{"compound": "AgCuLa₂", "space_group": "Pmc2₁", "method": "r²SCAN", "DOS at EF [per eV per atom]": 0.54}
{"compound": "AuPtSb", "space_group": "C2/m", "method": "r²SCAN", "DOS at EF [per eV per atom]": 0.38}
{"compound": "HfMg₃Ni₈", "space_group": "R3m", "method": "r²SCAN", "DOS at EF [per eV per atom]": 0.76}
{"compound": "NbZr₂", "space_group": "C2/m", "method": "r²SCAN", "DOS at EF [per eV per atom]": 1.26}
{"compound": "MgMnO₆Sb", "space_group": "P3̄1c", "method": "r²SCAN+U", "DOS at EF [per eV per atom]": 0.48}
{"compound": "N₄NbZr₃", "space_group": "R3̄m", "method": "r²SCAN", "DOS at EF [per eV per atom]": 0.35}
{"compound": "Y2Pt4CuP3", "space_group": "P-4m2", "method": "r²SCAN", "DOS at EF [per eV per atom]": 0.44}
{"compound": "Ca4InGeN2", "space_group": "Amm2", "method": "r²SCAN", "DOS at EF [per eV per atom]": 0.21}
{"compound": "Ge₆Ir₇Tb₄", "space_group": "Im3̄m", "method": "r²SCAN", "DOS at EF [per eV per atom]": 0.30}
{"compound": "ScRh2Si", "space_group": "I4/mmm", "method": "r²SCAN", "DOS at EF [per eV per atom]": 0.27}
{"compound": "NpOs₂", "space_group": "Fd3̄m", "method": "r²SCAN", "DOS at EF [per eV per atom]": 1.06}
{"compound": "Al₄LuNi", "space_group": "Cmcm", "method": "r²SCAN", "DOS at EF [per eV per atom]": 0.30}
{"compound": "GeNb", "space_group": "P2₁3", "method": "r²SCAN", "DOS at EF [per eV per atom]": 0.38}
{"compound": "Al₃CrSc₂", "space_group": "P6₃/mmc", "method": "r²SCAN", "DOS at EF [per eV per atom]": 0.31}
{"compound": "AlFe₅Si₄", "space_group": "P4/mmm", "method": "r²SCAN", "DOS at EF [per eV per atom]": 0.19}
{"compound": "Ca₂Pd₄Sb₃Sn", "space_group": "P4̄m2", "method": "r²SCAN", "DOS at EF [per eV per atom]": 0.50}
{"compound": "strontium iron molybdate (Sr₂FeMoO₆)", "space_group": "C2/m", "method": "r²SCAN+U", "DOS at EF [per eV per atom]": 0.10}
{"compound": "CoCuTi", "space_group": "Cmcm", "method": "r²SCAN", "DOS at EF [per eV per atom]": 0.28}
{"compound": "Bi3GeS6", "space_group": "Cmc21", "method": "r²SCAN+rVV10", "DOS at EF [per eV per atom]": 0.42}
{"compound": "PdIn", "space_group": "C2/m", "method": "r²SCAN", "DOS at EF [per eV per atom]": 0.34}
{"compound": "Sr3Pt3Ga", "space_group": "C2/m", "method": "r²SCAN", "DOS at EF [per eV per atom]": 0.37}
{"compound": "GeNbS₂", "space_group": "P6₃/mmc", "method": "r²SCAN", "DOS at EF [per eV per atom]": 0.29}
{"compound": "BiK₂Sn", "space_group": "Pbcm", "method": "r²SCAN+rVV10", "DOS at EF [per eV per atom]": 0.17}
{"compound": "YMgAg2", "space_group": "Fm-3m", "method": "r²SCAN", "DOS at EF [per eV per atom]": 0.65}
{"compound": "Ca₂FeGe₄Ni₃", "space_group": "P4̄m2", "method": "r²SCAN", "DOS at EF [per eV per atom]": 0.48}
{"compound": "Al₂Ga₂MgSr", "space_group": "P3̄m1", "method": "r²SCAN", "DOS at EF [per eV per atom]": 0.45}
{"compound": "HfZn₃", "space_group": "P6₃/mmc", "method": "r²SCAN", "DOS at EF [per eV per atom]": 0.45}
{"compound": "V4Pt5Au", "space_group": "P4/mmm", "method": "r²SCAN", "DOS at EF [per eV per atom]": 0.62}
{"compound": "La5Ni2Ga", "space_group": "I4/mcm", "method": "r²SCAN", "DOS at EF [per eV per atom]": 0.68}
{"compound": "Ni₂Y₃Zn", "space_group": "P4/mmm", "method": "r²SCAN", "DOS at EF [per eV per atom]": 0.69}
{"compound": "Cl₆IrLiNa", "space_group": "P3̄1c", "method": "r²SCAN", "DOS at EF [per eV per atom]": 0.30}
{"compound": "FeNi₃Zn", "space_group": "C2/m", "method": "r²SCAN", "DOS at EF [per eV per atom]": 0.59}